Simulation summary

Within DFT (PBEsol), the $\mathrm{N_{i}}$ defect in diamond (C) (uncharged, spin magnetic moment 1 μ$_B$) (remark: from a small supercell, whose images affect the defect strongly) is found to have a minimum nitrogen–carbon separation r$_{min}$ of 1.27 angstrom, a spring constant for stretching between nitrogen and the closest carbon atom of 65.0 eV/Å², a nitrogen–carbon separation for the 2nd to 3rd closest neighbouring carbon atoms of 1.38 angstrom and a bond-stretching force constant between nitrogen and each of its 2nd to 3rd closest carbon atoms of 30.4 eV/Å².